Within r²SCAN, from the optical spectrum, nickeline (nickel monoarsenide) (space group #194) is found to have a plasma frequency ω<sub>p</sub> of the free electrons of 6.65 eV.
Ba(SCN)Cl (space group #11) was studied in HSE, where its formation enthalpy equals -1.2 eV/atom.
TiFeCoAl (space group #129) was studied in r²SCAN, where its formation enthalpy equals -0.5 eV/atom.
Ba<sub>3</sub>PI<sub>3</sub> (space group #221) was studied in r²SCAN+rVV10, where its formation enthalpy equals -1.8 eV/atom.